DFT results

hybrid DFT (HSE06) gives zinc on the copper site (Zn_Cu) in Cu2MoO4 (space group #70) a (1−/1+) transition level above the valence band of 1.79 eV and a (1−/1+) transition level below the conduction band of 0.75 eV.
hybrid DFT (HSE06) predicts that a phosphorus–sulfur defect pair (P_C–S_C) in C (space group #227) (remark: P_C–S_C(+3) may not be converged) has a (2+/3+) triple donor level above the valence band of 1.01 eV and a (2+/3+) triple donor level below the conduction band of 4.30 eV.
r2SCAN+U gives the (110) ScMoO4 surface (space group #60) (O termination above Mo) a Δz of surface O (positive away from the slab center) of 0.12 Å.
r2SCAN with HSE06 band edges gives a calcium antisite on the zinc site (Ca_Zn) in minrecordite (CaZn(CO3)2) (in the growth that favours it most) (remark: further charges may be stable) a formation energy for EF in the middle of the band gap of 0.42 eV.
r2SCAN with HSE06 band edges gives the fluorine self-interstitial (F_i) in SrTaF7 (space group #11) (remark: further charges may be stable) a free-to-bound emission linewidth at room temperature (electron capture in charge state 0) of 0.97 eV.
DFT (r2SCAN) predicts that the (010) Zr3PdPt2In2Ga surface (space group #38) (ZrPdGa termination above In and, on the other side, In termination above Pt) has a mean surface excess energy per unit area of 1.71 J/m^2 and a mean tensile surface stress averaged over in-plane directions of 1.9 N/m.
hybrid DFT (HSE06) gives the (001) K2H7P3O9 surface (space group #2) (KO2 termination above K, from the bulk band edges) a conduction band minimum below the vacuum level of -0.19 eV.
DFT (r2SCAN) predicts that a self-trapped hole in TiSn3O8 (space group Immm) has an energy gain of the trapped state over the delocalized state of 0.26 eV, an energy level above the valence band maximum of 1.34 eV, a structural distortion energy ΔE_dist of 1.08 eV and a hopping barrier of 0.26 eV.
r2SCAN with HSE06 band edges predicts that antimony on the tin site (Sb_Sn) in Ag2BeSnS4 (space group #82) has a PL band width W(300 K) for hole capture by the 0 state of 0.35 eV.
r2SCAN+rVV10 gives the (0001) Tm6FeSb2 surface (space group #189) (Tm3Sb2 termination above Tm3Fe) a work function Φ of 3.33 eV.
r2SCAN+U predicts that the (110) CuCoF4 surface (space group #65) (F termination above Cu, from the bulk band edges) has an ionization energy of 7.01 eV.
DFT (r2SCAN) predicts that the (10-10) Zr5Pb3O surface (space group #193) (Pb termination above Zr) has a tensile surface stress τ averaged over in-plane directions of 3.5 N/m.